Simulation summary

Compound  Space group  Functional  D(E_F) [per eV per atom]
hexagonal Co₃Ge₂  #187  r2SCAN  0.89